First-principles data

PBE run on NiPd2CoFe2 (space group Amm2), +3% uniaxial strain along [010], other dimensions held finished: near-Fermi-level density of states (DOS, window half-width ≈ 0.2 eV) = 0.865 states/eV per atom, spin polarisation of the electronic states near the Fermi level = -66.61 %, highest spin magnetic moment among all atomic sites = 2.996 μ_B, E_strain = 7.893 meV/atom, uniaxial stress (tension positive) = 6.497 GPa
PW91 run on WTaC (space group P3m1) finished: near-Fermi-level density of states (DOS, window half-width ≈ 0.2 eV) = 0.338 states/eV per atom, average Fermi velocity = 6.560 10⁵ m/s